Computed values

1. SnGeSi (P3m1), Al dopant on a Ge site (Al_Ge) (next to 3 Ge and 1 Si), 1 of 12 replaced: DFT-PBE (remark: doubtful) net spin magnetisation per cell 0.213 μ_B, maximum site-projected spin moment 0.007 μ_B
2. GaBN2 (P3m1), neutral N vacancy (V_N) (next to 3 B and 1 Ga), pure-element reservoirs, 36-atom supercell: DFT-r2SCAN defect formation enthalpy ΔH_f 4.22 eV
3. SnGe4STe4 (R3m), Br dopant on a Te site (Br_Te) (site 2 of 4), 25% Br-doped: r²SCAN+rVV10 lattice constant a 4.249 Å, c 50.13 Å, average of the 3 shortest interatomic distances from the doping site 2.989 Å, atomic volume change ΔΩ/Ω_0 -2.462 %
4. AgIn, (100)-oriented slab, t_film ≈ 12 Å, surface ∥ parent {101}_tet, Sn replacing the outermost In: DFT-PBE electron work function 4.19 eV